First-principles data

Mo<sub>2</sub>N<sub>3</sub> (P6<sub>3</sub>/mcm) by DFT-r2SCAN → ρ 7.79 g cm⁻³, atomisation energy per atom 5.56 eV/atom
Ba<sub>2</sub>MgAl<sub>5</sub>Si<sub>2</sub> (P-4m2) by DFT-r2SCAN → ρ 3.54 g cm⁻³, signed distance to the hull of all other phases (positive above) 14 meV per atom, atomisation energy per atom 3.63 eV/atom, density of states at the Fermi level 0.31 per eV per atom